H interstitial near the Si(111) interface with SiO2, 2.5 Å into Si from interface 2, 2 Si bonds at q = +1, 1 Si bonds at q = -1; TASK (remark: one site in one model; a metastable level in HSE06; the same calculation in HSE06 missed its lab check); +1/0 trap level above the silicon valence band edge 0.61 eV; 0/-1 trap level above the silicon valence band edge 0.64 eV